First-principles data

Formula & Space group & Case & Method & Remark & Result \\
\hline
intermetallic IrCo$_{4}$ & I4/m & (100) slab, 8.4 Å slab & r2SCAN meta-GGA & - & density of states within about 0.2 eV of the Fermi level 0.854 states/eV per atom; spin polarisation near the Fermi level -69.77 %; largest spin moment on one atom 2.162 μB \\
Ca$_{2}$NH & R$\bar{3}$m & (11$\bar{2}$0) slab, 10.6 Å slab & HISS & doubtful: it includes the strain energy of another functional's geometry & surface energy 1.3 J/m² \\
Be2Sn2PAs3 & C2 & - & GGA-PBEsol & doubtful & static permittivity 15 \\
PdF$_{5}$ (palladium fluoride) & C2/c & - & TM & doubtful: it includes the strain energy of another functional's geometry & energy of formation -1.0 eV per atom \\
AgInPtO$_{4}$ (silver indium platinum oxide) & Imma & - & GGA-PBEsol & - & calculated widest gap near the Fermi level 0.517 eV; calculated gap between filled and empty levels 0.517 eV \\
ZrCo2Al & Fm-3m & (110) surface, 10.6 Å film & HSE06 hybrid DFT & - & spin polarisation near the Fermi level 40.88 %; largest spin moment on one atom 1.555 μB \\
ZnCu$_{2}$GeTe$_{4}$ & I$\bar{4}$ & chromium-on-copper substitution (site 2 of 2), 1 out of 8 & GGA-PBEsol & doubtful: the moment doesn't fit the electron count, so bands are partly filled on this k-mesh & net spin moment of the cell 4.374 μB; largest spin moment on one atom 3.652 μB \\
NaAg$_{3}$S$_{2}$ (sodium silver sulfide) & Fd$\bar{3}$m & neutral silver on the sodium site, cell size N$_{atoms}$ = 24 & DSH & - & calculated widest gap near the Fermi level 1.644 eV; calculated gap between filled and empty levels 1.644 eV \\
intermetallic TiFeIrGa & F$\bar{4}$3m & (110) slab, 10.5 Å slab & vdW-DF2 & - & calculated band gap 0.0 eV \\
K$_{2}$CdCl$_{4}$ (potassium cadmium chloride) & C2/m & (100) slab, 5.7 Å slab & HSE06 hybrid DFT & - & mean distance to the nearest neighbour 2.765 Å; distance between the film's outermost nuclei 3.414 Å; shortest distance between two atoms 2.659 Å \\
tetragonal scheelite BiVO4 & I41/a & (101) surface, 9.3 Å film & GGA-PBEsol & - & calculated smallest direct gap 2.504 eV \\
GeS & P3m1 & sheet, N = 5 layers & DFT-LDA & - & cleavage energy 0.4 J/m² \\
intermetallic Ti$_{2}$RuPt$_{5}$ & Pbam & neutral titanium on the ruthenium site, cell size N$_{atoms}$ = 32 & r2SCAN meta-GGA & - & mean outward shift of the defect site's first shell of neighbours 0.025 Å; largest shift of a host atom 0.167 Å \\
NiPd$_{3}$Si$_{2}$Ge$_{2}$ & Pm & - & PET-OMat-S (machine-learned potential) & - & volume 15 Å³ per atom \\
GaB4As5 & Imm2 & - & GGA-PBEsol & - & transverse speed of sound in a polycrystal 4.279 km/s; elastic Debye temperature 566.8 K \\
intermetallic NbWMo$_{4}$ & Cmm2 & (100) slab, 9.5 Å slab & rev-vdW-DF2 & - & work function 3.8 eV \\